Computed values

| Compound | Symmetry | Method | Bulk modulus B (uniform strain, no internal relaxation) [GPa] |
|---|---|---|---|
| Ta | P42/mnm | r2SCAN meta-GGA | 206 |